Computed values

crystal & space group & system & method & result \\
\hline
AlMnSi & Fdd2, No. 43 & - & r²SCAN+rVV10 & net magnetization 0.00 Bohr magnetons per atom \\
SnLaLi2 & Fm-3m, No. 225 & - & r2SCAN & net magnetization 0.00 Bohr magnetons per atom \\
half-Heusler BiNiSc & F-43m, No. 216 & temperature: 300, carriers: electrons, doping: 19 & derived from HSE06 and from r²SCAN's bands (with spin-orbit coupling) & theoretical band gap including spin-orbit coupling 0.21 eV \\
Th3Ru2Al4 & P-6 & - & r2SCAN & width of the photon-energy range with indefinite permittivity 0.00 eV; C* 3; CIELAB L* 81; redness (a*) -1; colour coordinate b* 3; smallest principal plasma frequency ħω_p 2.11 eV \\
Au2YCl7 & P1, No. 1 & - & r²SCAN+D4 & mean atomic volume 26.9 Å^3/atom \\
bismuth diselenide & C2/m, No. 12 & - & r²SCAN+rVV10 & theoretical smallest valence-to-conduction band separation at the same k-point 0.26 eV \\
TiK4OS3 & R3m, No. 160 & - & HSE06 & theoretical smallest valence-to-conduction band separation at the same k-point 3.83 eV; density 1.90 g/cm³; energy relative to competing phases 91 meV atom⁻¹ \\
GaLi2Ge & Fm-3m, No. 225 & - & PBE & mean atomic volume 15.5 Å^3/atom \\